| Crystal | Symmetry | Theory | Calculated band gap Eg [eV] |
|---|---|---|---|
| NH4Cu2F5·NH3 | Cc | HSE06 | 4.43 |